{"compound": "amorphous InGaZnO4 generated with a cooling rate of 270 K/ps", "system": "O atom (bonded to 1 In, 2 Ga and 1 Zn; 2.87 Å from the defect) at an O vacancy holding two H (charge +2; as one H on metal and a hydroxyl; the missing O was bonded to 1 In, 1 Ga and 2 Zn; nearest metals Ga at 1.8 Å, In at 2.1 Å, Zn at 2.4 Å, Zn at 2.5 Å and In at 3.5 Å)", "method": "DFT (r2SCAN)", "remark": "such values missed their lab check; a learned potential made the glass", "electric quadrupole coupling constant C_Q of the O-17 nucleus [MHz]": -1.73, "quadrupole asymmetry parameter η": 0.33}